First-principles data

Pnma CaTiO₃(001)/P2₁/c La₂Si₂O₇(011) by r2SCAN+rVV10 → work of separation 0.940 J/m2, shortest nearest-neighbour distance across the interface 2.30 Å, interfacial dipole shift 0.226 eV